Q: What does r²SCAN+rVV10 give for ZnGe<sub>3</sub>O<sub>4</sub> (#25)?
A: The mean atomic volume is 14 A^3/atom.

Q: What does SevenNet-l3i5 (machine-learned potential) give for AuAsO<sub>2</sub> (#11) (under biaxial strain of +0.8% in the (001) plane) (remark: doubtful: it relaxed to a cell whose proportions differ from the given one's by over 8%)?
A: The mean atomic volume is 17 A^3/atom.